DFT results

We ran r²SCAN+rVV10 on the reaction Si-OH + HF → Si-F + H2O of one molecule with one Si-OH bond in amorphous SiO2 with one OH group to six Si (modelled as Si36O75H6) (at one 1.61 Å bond picked as typical, with the attacked Si bonded to 4 O, and the leaving O to 1 H and 1 Si at an angle of 127° to the bond) (remark: the glass is a bond-switching model) and found that its zero-point energy correction to the pre-reaction complex energy (relative to the free gas and the empty glass) is 0.08 eV and its ΔZPE of reaction (free gas + empty glass → reacted glass + gas-phase by-product) is 0.01 eV.
We ran ωB97X-D3(BJ) on gaseous SnMe3(acac)⁺ (doublet, cation of: (acetylacetonato)trimethyltin) and found that its highest methyl ligand spin population (Hirshfeld) is 0.82 and its Hirshfeld spin population on the acetylacetonato ligand is 0.02.
We ran PBEsol ΔSCF on r²SCAN+rVV10 geometries on an F atom (bonded to W; one of 4 alike) of intact adsorbed WF6 on Ru(0001)-(2×2) with 0.25 ML of O in hcp sites (adsorbate coverage of 0.99 per nm²) (remark: its lab check passed, but had no case like this; partly dissociated, with a bond stretched by over 18%; a bond of the surface opens) and found that its F 1s core-level binding energy (CLBE, Fermi-level reference, aligned to one measured peak) is 683.61 eV.
When one impact of a neutral 4 eV Xe atom on bare Pt(111) (incident at 45° from the normal, on a line that passes 1.71 Å from Pt at the top and 0.47 Å from Pt at the top, slab at 0 K, depths below the host's highest atom, negative above it) is calculated with r²SCAN molecular dynamics (remark: one trajectory, not a mean), the lattice kinetic energy of the slab at time 472.2 fs is 0.42 eV.
When a shorted capacitor of polar (Pca21) ZrO2 (001) between SrO-ended SrVO3(001) electrodes (8 cation planes thick, cubic perovskite SrVO3 strained to fit the film, abrupt single-domain model, polarization counted from cubic fluorite, planes counted from the interface that the polarization points away from) is calculated with r²SCAN+rVV10 (remark: not checked against measurements; the electrode is strained by up to 6.3%), the mean Bader charge per cation in cation plane 1 is 2.62 e, the mean Bader charge per cation in cation plane 2 is 2.68 e, the mean Bader charge per cation in cation plane 3 is 2.68 e, the mean Bader charge per cation in cation plane 4 is 2.68 e, the mean Bader charge per cation in cation plane 5 is 2.68 e and the mean Bader charge per cation in cation plane 6 is 2.68 e.
We ran PBE0-D3(BJ)/SMD//B3LYP-D4 on the HF-promoted aqueous-phase hydrolysis of the Si-O linkage in the Si(OSiH3)2F-OSiH3 cluster representing SiO2 (plus 3 explicit H2O, etchant conc. 1 M, proceeding associatively) (remark: this method missed its lab check) and found that its ΔG‡(25 °C, largest rise from reactants or any earlier minimum) is 70.0 kJ mol⁻¹ and its decadic logarithm of the Eyring–Polanyi rate per bond in s⁻¹ at 25 °C with etchant at 1 mol dm⁻³ is 0.5.
We ran r²SCAN on HSE06 geometries on the point defect Cu_Zr in m-ZrO2 (charge +1, spin 1, about C1 symmetry, nucleus: Cu with 4 O at 1.80 to 1.84 Å, part of the defect, 1.84 Å from the atom with the most spin) (remark: a lower, rearranged state exists) and found that its Voronoi atomic spin population ρ is 0.037 electrons.
We ran PBEsol (partly with r²SCAN force constants) + T-matrix and Boltzmann transport on Sr on Al's site in alpha-Al2O3 (R-3c) (charge -1, Sr relaxed off the site, no free-carrier scattering, 1e20 defects/cm³) (remark: the same calculation in r2SCAN missed its lab check on dopants that give free carriers; the defect's scattering is probably a little low) and found that its average phonon-defect scattering rate at 2 THz due to force-constant changes only is 0.69 ns⁻¹, its average phonon-defect scattering rate at 3 THz due to force-constant changes only is 3.7 ns⁻¹, its average phonon-defect scattering rate at 4 THz due to force-constant changes only is 15 ns⁻¹, its average phonon-defect scattering rate at 6 THz due to force-constant changes only is 150 ns⁻¹, its average phonon-defect scattering rate at 8 THz due to force-constant changes only is 150 ns⁻¹ and its average phonon-defect scattering rate at 12 THz due to force-constant changes only is 210 ns⁻¹.
When the point defect Sn_Zn in zinc-blende ZnSe is calculated with r²SCAN with HSE06 band edges (remark: such peaks were too low in GaN), the E_em (radiative e⁻ capture, initial charge +2) is 0.77 eV.
When NbCl5 adsorbed on the hydroxylated anatase TiO2 (001) surface (4.7 terminal OH nm⁻²) (non-dissociative adsorption, θ = 0.78 nm⁻²) is calculated with r²SCAN+rVV10 (remark: the real surface's reconstruction is left out), the adsorbate charge state from Bader charge analysis (net charge, electron gain negative) is -0.08 e and the adsorption-induced change in vacuum level, ΔE_vac is 0.48 eV.
We ran r2SCAN meta-GGA on a Zn atom (bonded to 5 O at 1.94 to 2.17 Å) in amorphous In-Ga-Zn-O (In:Ga:Zn = 4:2:3) (quenched structure 5, no defects) (remark: such values missed their lab check; a learned potential made the glass) and found that its C_Q(⁶⁷Zn) is -9.6 MHz and its EFG asymmetry parameter η is 0.68.
When the point defect Y_i in c-Si (charge +1, spin 1, about C3v symmetry, nucleus: Y with 10 Si at 2.56 to 2.87 Å, part of the defect and with the most spin) is calculated with PBEsol on HSE06 geometries (remark: the ground state is unsure), the Voronoi atomic spin population ρ is 0.230 electrons.
We ran ωB97M-V//ωB97X-D3(BJ) on the gas-phase dissociation TiCpCl3 → TiCpCl2 + Cl (remark: not checked against measurements) and found that its energy required to break the bond at T = 0 K is 3.39 eV.
We ran PBE0-D3(BJ)//ωB97X-D3(BJ) on the gas-phase abstraction reaction of MoCl5 with CH3 to give MoCl4 and CH3Cl (remark: the same calculation in ωB97M-V missed its lab check on activation energies) and found that its activation enthalpy at 298 K relative to the separated reactants on the triplet surface is -4.0 kJ mol⁻¹.
We ran DD-r²SCAN on the point defect C_i in monoclinic HfO2 (P2_1/c) (net magnetization 1 μB (q = +3), 0 μB (q = +2), metastable geometry for q = +3) (remark: one charge is never the lowest (negative U); the host also self-traps holes; such values missed their lab check) and found that its vertical photoionization energy for hole emission from charge state +3 is 3.02 eV.
When an O atom (neighbours Zn at 1.91 Å (which has 4 O), Zn at 1.93 Å (3 O), In at 2.19 Å (5 O), In at 2.41 Å (6 O); 3.43 Å from the defect) at an O vacancy (charge +2; the missing O was bonded to 2 In and 1 Zn; nearest metals In at 2.0 Å, In at 2.1 Å, Zn at 2.8 Å, Zn at 3.3 Å and Zn at 3.5 Å) in amorphous oxide of In and Zn in the atomic ratio 1:1 is calculated with r2SCAN meta-GGA (remark: not checked against measurements; a learned potential made the glass; without the cell's charged background, about 0.2 eV higher per unit of positive charge; with the core hole its sign may differ), the initial-state O 1s core-level shift (CLS) from the mean O binding energy in the defect-free film is 0.51 eV and the O 1s binding energy shift in the initial-state approximation, relative to the same atom without the defect is 0.45 eV.